Simulation summary

Task: estimate the r2SCAN result for a neutral native lanthanum interstitial (La$_\text{i}$) in NiLaGe in P4/nmm, No. 129 (24 atoms per supercell).
Answer: density of states within about 0.4 eV of the Fermi energy 0.691 states/eV per atom

Task: estimate the PBEsol result for a neutral gallium-on-antimony antisite (GaSb) in GaY$_6$Sb$_2$ in P31m, No. 157 (27 atoms per supercell).
Answer: density of states within about 0.4 eV of the Fermi energy 1.358 states/eV per atom

Q: What does r2SCAN+rVV10 give for a lead substitutional on bismuth (PbBi) (site 1 of 2) in RuBi$_2$CaO$_6$ in R3, No. 146 (1 out of 6)?
A: The density of states within about 0.4 eV of the Fermi energy is 0.234 states/eV per atom, the spin polarisation in the vicinity of the Fermi level is -98.46 %, the total magnetic moment per cell is 7 Bohr magnetons and the largest atomic spin magnetic moment is 1.558 Bohr magnetons.

Q: What does PBEsol give for a germanium substitutional on antimony (GeSb) in Ga$_3$Au$_4$Ba$_2$Sb in P$\bar{4}$m2, No. 115 (1 out of 4)?
A: The density of states within about 0.4 eV of the Fermi energy is 0.494 states/eV per atom.